First-principles data

At the rev-vdW-DF2 level, the band of the antisymmetric Si-O stretch of O bonded to Mg and two Si (one mode per cell) at the reacting site after the step Mg-O-H* + HfCl4 → Mg-O-HfCl3* + HCl (earlier: MgCp2 binds at O-H and loses Cp as CpH, then H2O replaces the grafted group's Cp with OH, releasing CpH) on α-cristobalite SiO₂(101) surface with 4.9 single silanol groups per nm² (1.6 nm² cell) (remark: the product may have lower forms) shows an average bond length for the stretching mode of 1.666 Å.